triclinic Ge₂Mg₄N₈SiSn (P1) was studied in optB88-vdW, where its ΔH_mix relative to Mg₂GeSiN₄ (Pc) and Mg₂GeSnN₄ (Pc) equals 0.789 meV atom⁻¹.